Within DFT (LDA), RbKAlF5 in Pmmm (+1.5% shear strain between [010] and [100]) is found to have a computed smallest direct gap of 6.595 eV.